First-principles data

Crystal  Symmetry  Method  Remark  Energy of mixing from LaZn3Si2 and LaZn3Pb2 in the P6/mmm structure [meV/atom]
lanthanum zinc lead silicide (LaZn3PbSi)  No. 194  DFT-r2SCAN  doubtful: the cell and its end members may not have kept one structure  72.25